First-principles data

α-cristobalite SiO2(101) with 4.9 single silanols per nm², reaction O-H* + Cr(acac)3 → O-Cr(acac)2* + Hacac (first ligand exchange), 1.63 nm² cell / r2SCAN+rVV10 (remark: a structure isn't fully relaxed) / zero-point vibrational energy (ZPVE) correction to the adsorption energy of the reactant before it reacts 0.00 eV / ZPE correction to the reaction energy, separated reactants → separated products 0.00 eV
bare Ge(100) surface with buckled (asymmetric) dimers ordered p(2×2), reaction TiCl4 → TiCl3* + Cl* (dissociative adsorption), slab model with a 1.28 nm² lateral cell / r2SCAN+rVV10 / zero-point vibrational energy (ZPVE) correction to the adsorption energy of the reactant before it reacts 0.02 eV / change in zero-point energy from the separated reactants to the product 0.02 eV
(2×1)-reconstructed Si$_{0.5}$Ge$_{0.5}$(100) surface with each dimer atom capped by a single hydrogen atom, reaction Si-H* + Ti(NMe2)4 → Si-Ti(NMe2)3* + HNMe2 (ligand exchange on a hydrogen-ended surface), slab model with a 1.22 nm² lateral cell / r2SCAN+rVV10 (remark: one random arrangement of the alloy) / zero-point vibrational energy (ZPVE) correction to the adsorption energy of the reactant before it reacts 0.01 eV / ZPE correction to the reaction energy, separated reactants → separated products 0.11 eV